We ran rev-vdW-DF2 on a single P atom adsorbed on a suspended 2H-MoS₂ monolayer (remark: the same atoms are lower as another defect; not checked against measurements) and found that its formation energy when neutral (from black P) is 2.72 eV. We ran HSE06 on Fe_W–H_ad defect pair in a free-standing trigonal-prismatic (2H) WSe₂ monolayer (remark: the same atoms are lower as another defect; a hybrid suits the metal reservoir poorly; a lower bound, as the guest's own compounds aren't counted; not checked against measurements) and found that its formation energy E_f (q = 0, W-rich, μ_Fe from bcc Fe, μ_H from H₂ gas) is 3.25 eV and its formation energy E_f (q = 0, Se-rich, μ_Fe from bcc Fe, μ_H from H₂ gas) is 1.31 eV. We ran HSE06 on As_S in free-standing monolayer 2H-WS₂ (remark: not checked against measurements) and found that its E_f (q = 0) vs. solid As and α-S is 2.41 eV. When Se interstitial impurity inside a free-standing trigonal-prismatic (2H) MoSe₂ monolayer is calculated with rev-vdW-DF2 (remark: the same atoms are lower as another defect; not checked against measurements), the charge-neutral formation energy relative to the elemental solid of Se is 5.29 eV, the energy of formation when neutral, molybdenum-rich environment is 6.21 eV and the energy of formation when neutral, selenium-rich environment is 5.29 eV.